Q: What does r2SCAN-D4//ωB97X-D3(BJ) give for the gas-phase protolysis WH2Cp2 + CH3OH → WH2(CH3O)Cp + CpH (remark: the same calculation in ωB97M-V missed its lab check on activation energies; the saddle lies below the separated products; part of the path wasn't followed, so the barrier may be higher)?
A: The activation enthalpy ΔH‡ at 298 K for the singlet pathway from isolated reactants is 113.1 kJ/mol.

Q: What does ωB97M-V//ωB97X-D3(BJ) give for the gas-phase protolysis MoH2Cp2 + HCOOH → MoH(HCOO)Cp2 + H2 (remark: this method missed its lab check on activation energies)?
A: The activation enthalpy ΔH‡ at 298 K for the singlet pathway from isolated reactants is 133.8 kJ/mol.